First-principles data

Q: What does HSE06+BSE give for Ba₂HfO₄ (I4/mmm, No. 139)?
A: The refractive index at 589 nm with excitons is 2.143.

Task: estimate the HSE06+BSE result for Mg2SnO4 (Cmc21).
Answer: refractive index at 589 nm with excitons 1.959

Task: estimate the HSE06+BSE result for YGaO3 (R-3c).
Answer: refractive index at 589 nm with excitons 2.156

Q: What does HSE06+BSE give for zirconia (P4/nbm, No. 125)?
A: The refractive index at 589 nm with excitons is 2.373.
As measured, ZrO2 (cubic, Fm-3m) has a refractive index of 2.15 (gemstone cubic zirconia).

Task: estimate the G0W0+BSE result for zinc cyanamide (R3̄m, No. 166).
Answer: refractive index at 589 nm with excitons 2.095

Q: What does HSE06+BSE give for YAlO3 (Pnma)?
A: The refractive index at 589 nm with excitons is 2.030.
In the lab, YAlO3 (Pnma) shows a refractive index of 1.97 (mean index).

Q: What does HSE06+BSE give for YAl₃N₄ (Pm3̄m, No. 221)?
A: The refractive index at 589 nm with excitons is 2.571.

Task: estimate the G0W0+BSE result for Sn₂GeBr₆ (P3̄1m, No. 162).
Answer: refractive index at 589 nm with excitons 2.500

Q: What does HSE06+BSE give for orthorhombic MgGeN2 (Pna21)?
A: The refractive index at 589 nm with excitons is 2.237.

Task: estimate the HSE06+BSE result for CaZnCl4 (I41/a).
Answer: refractive index at 589 nm with excitons 1.961

Task: estimate the HSE06+BSE result for BeSe (P-3m1).
Answer: refractive index at 589 nm with excitons 2.517

Q: What does HSE06+BSE give for Zn₃Cd₃B₂P₂O₁₄ (P1, No. 1)?
A: The refractive index at 589 nm with excitons is 1.790.